Calculated properties

CuP<sub>2</sub>VSe<sub>6</sub> (space group C2) | rSCAN (remark: doubtful: the average over energy may be far from the value at the Fermi level itself, and can even change the other way) | N(E) within ~0.2 eV of E<sub>F</sub>: 0.443 states/eV per atom
TaNbN<sub>2</sub> (space group P-6), -3% biaxial strain parallel to (0001) | PET-MAD-S 1.6 (machine-learned potential) | E<sub>strain</sub>: 41.71 meV per atom | avg. in-plane stress (+ = tension): -19.86 GPa
TiSn<sub>3</sub>S<sub>8</sub> (space group Cmmm), at 1.5 GPa | PET-OMat-S (machine-learned potential) | volume: 22 Å3/atom
AlV<sub>3</sub>O<sub>6</sub> (space group R3) | SevenNet-0 (machine-learned potential) | volume: 10 Å3/atom
LaPb<sub>2</sub>NbO<sub>6</sub> (space group P4/mmm) | SevenNet-0 (machine-learned potential) | volume: 17 Å3/atom
Nb<sub>3</sub>Sb (space group Pm-3n), -1.6% biaxial strain parallel to (001) | GGA-PBEsol (remark: doubtful) | N(E) within ~0.2 eV of E<sub>F</sub>: 0.469 states/eV per atom
Pt<sub>3</sub>PdSi<sub>4</sub> (space group Pm) | RPBE+SOC (remark: doubtful: it includes the strain energy of another functional's geometry) | enthalpy of formation: -0.6 eV/atom
NiO (space group R-3m), -1.2% biaxial strain parallel to (11-20) | WC | magnetization M: 0.0 μB/atom
WMoO<sub>6</sub>, two-dimensional structure, under an in-plane biaxial strain of +1.5% | HSE06@PBE (remark: doubtful) | EA: 6.7 eV
CdS<sub>2</sub> (space group Pa-3), at the lattice parameters of ZnS<sub>2</sub> | GGA-PBEsol | Poisson's ratio (Hill): 0.407 | polycrystalline P-wave velocity: 6.074 km s⁻¹ | transverse sound velocity v<sub>t</sub> of the polycrystalline aggregate: 2.402 km s⁻¹ | elastic Debye temperature θ<sub>D</sub>: 315.7 K
Mg<sub>3</sub>ZnO<sub>4</sub> (space group R-3m) | rigid-ion Morse (force field) | G<sub>VRH</sub>: 103.6 GPa | E<sub>Hill</sub>: 259.2 GPa | ΔE (vs. Pm-3m phase): -1.58 meV per atom
InGa<sub>2</sub>N<sub>2</sub>Bi (space group P3m1) | PET-OMAD-S (machine-learned potential) (remark: without LO-TO splitting) | highest-frequency Γ mode without LO–TO splitting: 675 cm-1